Calculated properties

With HSE06 hybrid DFT, we obtain for silicon on the indium site near the interface of a-HfO2 on a-In2O3 (3.1 Å into the amorphous In2O3 from interface 1) (remark: one site in one model; a metastable level; the glass itself may hold the carrier; includes a wider rearrangement of the stack; involves a charge at which the stack's own anions bond to each other; this method missed its lab check) a +3/+2 trap level above the valence band edge of amorphous In2O3 of 2.03 eV.